First-principles data

formula  functional  result  measured
titanium on a film of 1 MgS atomic layers on (110)-oriented InP  Ours   (PBE)  electron barrier 0.511 eV; log10 of the density of mid-gap states 14.14 per eV and cm²; work of separation 1.45 J/m²; pinning slope S 0.46  -
Pt on 2-plane AlP on GaP(110)  Ours   (LDA)  electron barrier 1.69 eV; log10 of the density of mid-gap states 13.67 per eV and cm²; work of separation 2.21 J/m²  -
Zr3Si5 on Si, 1/3 Ga in plane 1, doped to 2.5 × 10²⁰ cm⁻³  VASP (PBE)  electron barrier 0.0469 eV; Fermi level's depth in the slab's own bands 0.00 eV; log10 of the p-type contact resistivity -8.33 Ω cm²  -
lanthanum on a film of 1 ZnSe atomic layers on (110)-oriented InP  Ours   (PBE)  electron barrier 0.660 eV; work of separation 2.32 J/m²  -
Ti on 2-plane AlP on Si(110)  Ours   (LDA)  electron barrier 1.12 eV; log10 of the density of mid-gap states 13.68 per eV and cm²; work of separation 2.37 J/m²  -
junction between Pt and the H-covered (110) face of GaP  Ours   (LDA)  electron barrier 1.45 eV; work of separation 2.93 J/m²; pinning slope S 0.22  -
CoSi2-contacted silicon with a type-B interface and 1/3 Al occupancy of plane 1 at a doping level of 1.5×10²⁰/cm³  Ours   (PBE)  electron barrier 0.481 eV; work of separation 2.76 J/m²; Fermi level's depth in the slab's own bands 0.00 eV; log10 of the n-type contact resistivity -8.30 Ω cm²; log10 of the p-type contact resistivity -8.80 Ω cm²  -
Pt/Si(3 ML)/GaAs(110)  Ours   (PBE)  electron barrier 0.898 eV; log10 of the density of mid-gap states 13.21 per eV and cm²; work of separation 2.31 J/m²  -
Ag–Si(110) junction with interfacial hydrogen  Ours   (r2SCAN)  electron barrier 0.282 eV  -
Al/GaP(110)  Ours   (r2SCAN)  electron barrier 1.63 eV  Al on GaP: Schottky barrier for electrons 1.06 eV (300 K, n-type; average where reported values spread)
Pt on 2-plane MgS on InP(110)  Ours   (r2SCAN)  electron barrier 1.33 eV  -
Pt on 2-plane Si on GaP(110)  Ours   (LDA)  electron barrier 1.50 eV; log10 of the density of mid-gap states 13.85 per eV and cm²; work of separation 2.73 J/m²  -
Lu3Si5 on Si, doped to 3 × 10²⁰ cm⁻³  Ours   (PBE)  electron barrier -0.00148 eV; work of separation 2.56 J/m²; Fermi level's depth in the slab's own bands 0.0015 eV; log10 of the p-type contact resistivity -8.40 Ω cm²  -
junction with 1 atomic layers of ZnS sandwiched between Al and Si(110)  Ours   (PBE)  electron barrier 0.932 eV; work of separation 1.27 J/m²; pinning slope S 0.16  -
type-A NiSi2/Si interface with 1/3 ML of P in plane 0 and a doping concentration of 3 × 10²⁰ cm⁻³  Ours   (r2SCAN)  electron barrier 0.223 eV; Fermi level's depth in the slab's own bands 0.00 eV; log10 of the p-type contact resistivity -8.46 Ω cm²  -
lanthanum on a film of 3 MgS atomic layers on (110)-oriented GaP  Ours   (LDA)  electron barrier 1.35 eV; log10 of the density of mid-gap states 12.52 per eV and cm²; work of separation 1.52 J/m²  -